Calculated properties

With HSE06, we obtain for interstitial Ru in Ge4SeS3 in P-1 (an ordered alloy) a distance from the Ru atom to its nearest neighbour, Ge (charge +2) of 2.35 Å, a distance from the Ru atom to its nearest neighbour, S (charge +1) of 2.38 Å, a distance from the Ru atom to its nearest neighbour, S (charge 0) of 2.35 Å, a distance from the Ru atom to its nearest neighbour, S (charge -1) of 2.32 Å and a distance from the Ru atom to its nearest neighbour, S (charge -2) of 2.30 Å.